Calculated properties

We ran r²SCAN on the orthorhombic intermetallic Mn6CoOs (311) surface (space group Cmmm, orthorhombic) and found that its vacuum work function is 4.0 eV.